Simulation summary

- gallium(II) sulfide [R-3m], Ga-site vacancy, in the growth that favours it most: r2SCAN+rVV10 with HSE06 band edges (remark: further charges may be stable) formation energy for E_F in the middle of the band gap 1.39 eV
- CaAgBi [P6₃mc], Cr replacing Ca: r2SCAN+rVV10 with HSE06 band edges (remark: further charges may be stable) N_unpaired (q = -1) 5
- chalcostibite copper antimony disulfide, self-localized hole: r2SCAN+rVV10 (remark: no self-trapped carrier was found) stabilisation energy of the self-trapped state 0.00 eV
- α-calcium fluoride, complex of Y replacing Ca and a F self-interstitial: r2SCAN (remark: the host may rearrange around Y_Ca–F_i(-1)) pairing energy for (Y(Ca)-Fᵢ)⁻ formed from Y(Ca)⁰ + Fᵢ⁻ (energy released on pairing) 0.35 eV
- Ga4GeS7 [Pc], (010) surface, ending in GaS over Ge: r2SCAN surface energy 0.29 J m-2
- gallium(III) arsenide, interstitial La diffusion, zinc-blende, triply positive: r2SCAN 3D migration barrier 1.29 eV
- SrZr₆O₂F₂₂ [P6₃mc], antisite Zr on the Sr sublattice, in the growth that favours it most: r2SCAN with HSE06 band edges (remark: further charges may be stable; The perfect crystal gains by a distortion that a defect or a carrier set off in another calculation, so it is probably unstable at 0 K, and these numbers are for the undistorted form) formation energy E_f of the defect with charge +2 for a Fermi level at the top of the valence band -9.51 eV
- AgBi₃ [Imm2]: r2SCAN+rVV10 E_exf per unit area 50.3 meV/Å^2, E_exf per atom 230 meV atom⁻¹, exfoliation energy E_exf referenced to a more stable stacking sequence 54.8 meV/Å^2, monolayer DOS at E_F 0.55 per eV per atom, monolayer WF 4.00 eV
- LaRu₂P₂(101) [I4/mmm], P termination above Ru: r2SCAN vertical relaxation of surface phosphorus (negative towards the centre of the slab) 0.00 angstrom
- Hg2CdTe3 [Cc], (001) surface, ending in 3 Te over Hg2Cd: r2SCAN+rVV10 work function φ 6.04 eV
- terbium thiophosphate(101) [I4₁/acd], 3 S termination above Tb₂S₂, from the bulk band edges: HSE06 (remark: 4f levels left out) electron affinity χ 3.42 eV
- monoclinic barium disilicate, K replacing Ba, site 8f at 0.16 0.45 0.44: HSE06 (remark: further charges may be stable) charge-state transition level (0/-) referenced to the VBM 0.73 eV, charge-state transition level (0/-) under the CBM 5.84 eV
- Li2HfO3 [C2/c], Li vacancy, site 4e at 0 0.92 0.25, in the growth that favours it most: r2SCAN with HSE06 band edges (remark: further charges may be stable) formation energy E_f of the defect with charge +3 for a Fermi level at the top of the valence band 0.65 eV, formation energy E_f of the defect with charge +2 for a Fermi level at the top of the valence band 1.13 eV, formation energy E_f of the defect with charge +1 for a Fermi level at the top of the valence band 2.22 eV, formation energy E_f of the defect with charge 0 for a Fermi level at the top of the valence band 1.98 eV, formation energy E_f of the defect with charge -1 for a Fermi level at the top of the valence band 3.13 eV
- Zr₂Pt₂GaBi [I-42d], Bi-site vacancy: r2SCAN with HSE06 band edges (remark: further charges may be stable) zero-phonon line energy E_ZPL for capture of a hole by the defect with charge -1 0.71 eV, relaxation energy for hole capture in charge state -1 0.10 eV, average phonon energy ⟨ħω⟩ for hole trapping at a defect of charge -1 19 meV, lower limit on the Huang–Rhys factor for hole capture by a center of charge -1 5.2, classical activation energy for non-radiative capture of a hole by the defect with charge -1 0.95 eV, free-to-bound emission peak (radiative hole capture, initial q = -1) 0.61 eV
- BN [P63/mmc], C on N's site: HSE06 (remark: further charges may be stable; The perfect crystal gains by a distortion that a defect or a carrier set off in another calculation, so it is probably unstable at 0 K, and these numbers are for the undistorted form) charge-state transition level (0/-) referenced to the VBM 2.14 eV, charge-state transition level (0/-) under the CBM 2.62 eV
- zincblende beryllium selenide, vanadium replacing Be: r2SCAN with HSE06 band edges N_unpaired (q = +1) 2, N_unpaired (q = 0) 3, N_unpaired (q = -1) 4
- disilicon dinitride oxide [Cmc2₁], complex of F replacing O and a Si-site vacancy: PBE0 (remark: v_Si(-3) may not be converged; v_Si can rearrange into a lower defect) pairing energy for (F(O)-V(Si))²⁻ formed from F(O)⁺ + V(Si)³⁻ (energy released on pairing) 4.76 eV
- zincblende zinc(II) sulfide [F-43m], complex of Ag replacing Zn and a Zn-site vacancy: HSE06 (remark: the host may rearrange around Ag_Zn–v_Zn(0); Ag_Zn–v_Zn can rearrange into a lower defect) charge-state transition level (0/-) referenced to the VBM 0.57 eV, charge-state transition level (0/-) under the CBM 2.80 eV
- LaCuSe2 [P21/c], Mn on Cu's site: r2SCAN with HSE06 band edges (remark: further charges may be stable) free-to-bound emission linewidth at 300 K (hole capture in charge state 0) 0.24 eV
- LaIr₃Ge₂(10-10) [P6/mmm], half a plane of LaIr termination above Ge: r2SCAN tensile surface stress τ averaged over in-plane directions 2.2 N/m
- rhombohedral antimony triiodide, I self-interstitial: HSE06 charge-state transition level (+/-) referenced to the VBM 1.10 eV, charge-state transition level (+/-) under the CBM 1.51 eV
- ordered AgIn₀.₅Ga₀.₅Te₂(101) [I-4], Ag termination above Te and, on the other side, Te termination above Ga, Te and In: r2SCAN+rVV10 average surface energy 0.41 J m-2, average tensile surface stress (τ_11 + τ_22)/2 0.2 N/m
- CsCl-type LaHg(110) [Pm-3m], LaHg termination above LaHg: r2SCAN surface energy 0.76 J m-2
- ordered Ge₀.₁₈₇₅Si₀.₈₁₂₅ [P1], Ge-site vacancy, site 1a at 0.5 0.82 0.06: r2SCAN with HSE06 band edges (remark: further charges may be stable) charge-state transition level (0/-) referenced to the VBM 0.74 eV, charge-state transition level (0/-) under the CBM 0.36 eV
- Ca₅Nb₄O₁₅(0001) [P-3m1], Ca termination above 3 O: r2SCAN vertical relaxation of surface calcium (negative towards the centre of the slab) -0.66 angstrom
- Nd₂Co(SO₄)₂(TeO₃)₂(010) [P-1], O termination above O and O: r2SCAN+U (remark: 4f levels left out) theoretical band gap at the surface 3.62 eV
- α-Al2O3 [R-3c], Ga on Al's site next to Zr on Al's site: PBE0 charge-state transition level (+/-) referenced to the VBM 6.46 eV
- LaTaON2 [Fmmm], neutral N vacancy, site 8g at 0.19 0 0, N-rich: r2SCAN (remark: Another defect let the crystal relax to a form that is 4 meV per atom lower, so the crystal is unstable at 0 K, and these numbers are for the undistorted form) defect formation energy without geometry optimisation 3.43 eV, net moment change 1 Bohr magnetons
- ordered Mg₀.₂₅Hg₀.₇₅S [P-43m], S self-interstitial: HSE06 (remark: further charges may be stable) charge-state transition level (4+/2+) referenced to the VBM 0.29 eV, charge-state transition level (4+/2+) under the CBM 1.08 eV, charge-state transition level (2+/0) referenced to the VBM 0.78 eV, charge-state transition level (2+/0) under the CBM 0.59 eV
- GaIrS [Pmn21], (011) surface, ending in half a plane of Ga over S and Ir, from the bulk band edges: HSE06 ionization energy 5.89 eV
- lithium iron silicate(120) [Pmn2₁], Li termination above FeO, half a plane of O and LiO, from the bulk band edges: r2SCAN+U ionization energy 4.38 eV
- BaCu₂P₄(010) [Fddd], 2 P termination above BaCu₂: r2SCAN surface energy 0.76 J m-2